Simulation summary

- Ni2InTe (space group Pbcm), neutral Te vacancy, 32-atom cell: r2SCAN mean radial displacement of the defect's first coordination shell (positive outward) 0.112 Å, maximum displacement of a host atom from its unrelaxed position 0.215 Å
- K4RuN6O12 (space group R-3, no. 148), neutral N vacancy, 46-atom host supercell: r2SCAN mean radial displacement of the defect's first coordination shell (positive outward) -0.577 Å, maximum displacement of a host atom from its unrelaxed position 1.133 Å
- CaCo4P2 (space group P42/mnm, no. 136), neutral P vacancy, 28-atom host supercell: r2SCAN mean radial displacement of the defect's first coordination shell (positive outward) -0.051 Å, maximum displacement of a host atom from its unrelaxed position 0.109 Å
- Sr3CaAg4 (space group P4/mmm, no. 123), neutral Sr vacancy (site 1 of 3), 32-atom host supercell: r2SCAN mean radial displacement of the defect's first coordination shell (positive outward) 0.182 Å, maximum displacement of a host atom from its unrelaxed position 0.252 Å
- La3Te2S (space group P-3m1), neutral S vacancy, 24-atom cell: r2SCAN mean radial displacement of the defect's first coordination shell (positive outward) 0.071 Å, maximum displacement of a host atom from its unrelaxed position 0.073 Å
- Al2BAs3 (space group Imm2, no. 44), neutral B vacancy, 30-atom host supercell: r2SCAN mean radial displacement of the defect's first coordination shell (positive outward) 0.059 Å, maximum displacement of a host atom from its unrelaxed position 0.236 Å
- Ca2Rh6B (space group Fm-3m, no. 225), neutral Rh vacancy, 36-atom host supercell: r2SCAN mean radial displacement of the defect's first coordination shell (positive outward) 0.002 Å, maximum displacement of a host atom from its unrelaxed position 0.182 Å
- Y4Se3S (space group Pm-3m, no. 221), neutral Se vacancy, 32-atom host supercell: r2SCAN mean radial displacement of the defect's first coordination shell (positive outward) -0.131 Å, maximum displacement of a host atom from its unrelaxed position 0.147 Å
- Cd3ZnSTe3 (space group Amm2, no. 38), neutral Te vacancy (next to 4 Cd), 32-atom host supercell: HSE06 mean radial displacement of the defect's first coordination shell (positive outward) -0.486 Å, maximum displacement of a host atom from its unrelaxed position 0.868 Å
- PdNiIn2Bi (space group P3m1, no. 156), neutral antisite In on the Pd sublattice, 30-atom host supercell: r2SCAN mean radial displacement of the defect's first coordination shell (positive outward) 0.060 Å, maximum displacement of a host atom from its unrelaxed position 0.217 Å
- VSnS4 (space group P21/c, no. 14), neutral S vacancy (next to 1 S and 1 V), 24-atom host supercell: PBEsol mean radial displacement of the defect's first coordination shell (positive outward) -0.120 Å, maximum displacement of a host atom from its unrelaxed position 1.013 Å
- InAl3As3Sb (space group Pm, no. 6), neutral As vacancy (next to 4 Al), 32-atom host supercell: r2SCAN mean radial displacement of the defect's first coordination shell (positive outward) -0.123 Å, maximum displacement of a host atom from its unrelaxed position 0.677 Å
- BiMn7O12 (space group Cm, no. 8), neutral O vacancy (site 4 of 8), 40-atom host supercell: r2SCAN mean radial displacement of the defect's first coordination shell (positive outward) -0.104 Å, maximum displacement of a host atom from its unrelaxed position 0.541 Å
- Al2BP3 (space group Cm, no. 8), neutral B vacancy (site 2 of 2), 72-atom host supercell: r2SCAN mean radial displacement of the defect's first coordination shell (positive outward) 0.153 Å, maximum displacement of a host atom from its unrelaxed position 0.328 Å
- CeCr2CSi2 (space group P4/mmm, no. 123), neutral antisite Cr on the Si sublattice, 24-atom host supercell: r2SCAN mean radial displacement of the defect's first coordination shell (positive outward) -0.023 Å, maximum displacement of a host atom from its unrelaxed position 0.125 Å
- Zr2Ti6Si7Ge (space group Cm, no. 8), neutral antisite Zr on the Ti sublattice (site 3 of 5), 32-atom host supercell: r2SCAN mean radial displacement of the defect's first coordination shell (positive outward) 0.052 Å, maximum displacement of a host atom from its unrelaxed position 0.078 Å
- V12MnAl3 (space group Pmmm, no. 47), neutral Al vacancy (site 1 of 2), 32-atom host supercell: r2SCAN mean radial displacement of the defect's first coordination shell (positive outward) 0.003 Å, maximum displacement of a host atom from its unrelaxed position 0.045 Å
- AgAu3Sn (space group C2/c, no. 15), neutral Ag vacancy, 30-atom host supercell: PBEsol mean radial displacement of the defect's first coordination shell (positive outward) -0.048 Å, maximum displacement of a host atom from its unrelaxed position 0.141 Å
- ZrBi (space group P213), neutral Bi-on-Zr antisite, 32-atom cell: r2SCAN (remark: doubtful: the result may have an error that comes from the set-up or the analysis) mean radial displacement of the defect's first coordination shell (positive outward) 0.083 Å
- Ni3Sn2Sb2 (space group P1, no. 1), neutral antisite Ni on the Sb sublattice (5-fold site), 35-atom host supercell: r2SCAN mean radial displacement of the defect's first coordination shell (positive outward) 0.068 Å, maximum displacement of a host atom from its unrelaxed position 0.326 Å
- Be2Zn4SeTe5 (space group Cm, no. 8), neutral antisite Se on the Te sublattice (site 2 of 5), 36-atom host supercell: r2SCAN mean radial displacement of the defect's first coordination shell (positive outward) -0.137 Å, maximum displacement of a host atom from its unrelaxed position 0.150 Å
- Sn2OF2 (space group C2/m), neutral Sn vacancy (3-fold site), 30-atom cell: r2SCAN+rVV10 mean radial displacement of the defect's first coordination shell (positive outward) 0.422 Å, maximum displacement of a host atom from its unrelaxed position 1.267 Å
- ScAgCr2O8 (space group I-4m2, no. 119), neutral O vacancy (2-fold site), 36-atom host supercell: r2SCAN mean radial displacement of the defect's first coordination shell (positive outward) 0.883 Å, maximum displacement of a host atom from its unrelaxed position 0.890 Å
- CrMnRuSb (space group F-43m, no. 216), neutral antisite Mn on the Sb sublattice, 32-atom host supercell: r2SCAN mean radial displacement of the defect's first coordination shell (positive outward) -0.004 Å, maximum displacement of a host atom from its unrelaxed position 0.058 Å
- Sc2In3Ga3N8 (space group Cm, no. 8), neutral In vacancy (site 2 of 3), 32-atom host supercell: r2SCAN mean radial displacement of the defect's first coordination shell (positive outward) 0.155 Å, maximum displacement of a host atom from its unrelaxed position 0.205 Å
- TiPt3Te8 (space group P-3m1), neutral Te vacancy (site 1 of 4), 36-atom cell: r2SCAN+D3(BJ) mean radial displacement of the defect's first coordination shell (positive outward) 0.050 Å, maximum displacement of a host atom from its unrelaxed position 0.117 Å
- Cs2TeCl4I2 (space group I4/mmm, no. 139), neutral Cl vacancy, 36-atom host supercell: HSE06 mean radial displacement of the defect's first coordination shell (positive outward) -0.298 Å, maximum displacement of a host atom from its unrelaxed position 0.311 Å
- Ti2FeRh5B2 (space group P4/mbm), neutral Fe-on-Ti antisite, 40-atom cell: r2SCAN mean radial displacement of the defect's first coordination shell (positive outward) 0.002 Å, maximum displacement of a host atom from its unrelaxed position 0.053 Å
- Heusler V3Al, neutral vanadium vacancy (next to 8 V), 32-atom host supercell: r2SCAN mean radial displacement of the defect's first coordination shell (positive outward) -0.156 Å, maximum displacement of a host atom from its unrelaxed position 0.156 Å
- Hg6SSe2Te3 (space group P1, no. 1), neutral antisite Se on the Te sublattice (site 1 of 3), 36-atom host supercell: PBEsol mean radial displacement of the defect's first coordination shell (positive outward) -0.121 Å, maximum displacement of a host atom from its unrelaxed position 0.141 Å
- TaNb2Mo2Si10 (space group Fmmm, no. 69), neutral antisite Ta on the Nb sublattice, 45-atom host supercell: r2SCAN mean radial displacement of the defect's first coordination shell (positive outward) 0.001 Å, maximum displacement of a host atom from its unrelaxed position 0.005 Å
- GdSF (space group P4/nmm, no. 129), neutral F vacancy, 24-atom host supercell: PBEsol mean radial displacement of the defect's first coordination shell (positive outward) 0.002 Å, maximum displacement of a host atom from its unrelaxed position 0.086 Å